Simulation summary

La4SOSe4 [Amm2] / DFT-PBEsol / average distance from O to its 4 nearest neighbors: 2.495 Å
Mg2Zn3S4O [C2] / DFT-HSE06 / average distance from O to its 4 nearest neighbors: 2.017 Å / average distance from S to its 4 nearest neighbors: 2.383 Å